DFT results

Nb3HfC2N2 [No. 156]; r2SCAN-L; DOS near E_F (about ±0.2 eV) 0.417 states/eV per atom
CdCN2 [C2/m]; DFT-PBEsol; κ_l,avg (300 K) 6.871 W/mK; average lattice thermal conductivity of the isotopically pure crystal at 300 K 6.924 W/mK
Ta2O5 [No. 65], [100]–[010] shear strain: +3.6%; PET-MAD-S 1.6+D3(BJ) (machine-learned potential); E_strained − E_unstrained 0.685 meV/atom; σ_shear 0.454 GPa
GaIn3Al4 [No. 123]; r2SCAN+rVV10; DOS near E_F (about ±0.2 eV) 0.416 states/eV per atom
In4Cu2Fe [No. 139]; PBEsol+DMFT (remark: not the ground state); maximum dynamically screened moment of a d shell in the paramagnetic state 1.686 μB; max. instantaneous d moment 2.180 μB; QP mass enhancement 3.802
Zr4InScN6 [No. 12]; r2SCAN+SOC (remark: doubtful: it includes the strain energy of another functional's geometry); formation energy referenced to the P-3m1 phases of ScZr2N3 and InZr2N3 20.69 meV/atom
Si5C [No. 156]; DFT-r2SCAN (remark: without LO-TO splitting); highest optical phonon frequency at Γ 737 cm-1
Zn4BeSe5 [No. 119]; DFT-HSE06; calculated minimum vertical band gap 2.779 eV